Simulation summary

Task: estimate the r2SCAN result for an O vacancy near the interface of monoclinic ZrO2(001) on amorphous SiO2 (0.8 Å into monoclinic ZrO2 from interface 2, site bonded to 2 Zr) (remark: one site in one model; the same calculation in HSE06 missed its lab check).
Answer: trap energy above the monoclinic ZrO2 valence band, +2/+1 transition 2.98 eV and trap energy above the monoclinic ZrO2 valence band, +1/0 transition 3.67 eV